First-principles data

Br5CsRb2Sr (Immm, No. 71) / r2SCAN+rVV10 / energy offset between the first and second valence bands: 0.00 eV